{"formula": "AlGaNAs", "sg": "P3m1", "case": "(11-20) face, 7.2 Å slab", "xc": "DFT (r2SCAN)", "CBM depth below vacuum [eV]": 4.35}